{"compound": "Mg/Ta-substituted TiO2 with the α-PbO2 crystal structure (4 Ti-site Mg and 8 Ti-site Ta per 12 f.u.)", "system": "space group P-1, lowest-energy configuration sampled, fully relaxed at zero pressure", "method": "r2SCAN+rVV10", "remark": "not checked against measurements; the α-PbO2-type cell's phonons weren't tested", "mean bond length of Ta [Å]": 1.967, "effective coordination number of Ta": 5.5, "mean bond length of Mg [Å]": 2.080, "effective coordination number of Mg": 5.9}
{"compound": "anatase-type TiO2 with Ti-site co-doping by 1 Mg and 2 Ta per 8 formula units", "system": "lowest in energy of the arrangements tried, relaxed to σij = 0, Cm space group", "method": "r2SCAN+rVV10", "remark": "not checked against measurements", "mean bond length of Ta [Å]": 1.970, "shortest bond of Ta [Å]": 1.916, "effective coordination number of Ta": 5.9, "largest displacement of Ta from its ideal site [Å]": 0.06, "mean bond length of Ti [Å]": 1.948, "shortest bond of Ti [Å]": 1.862}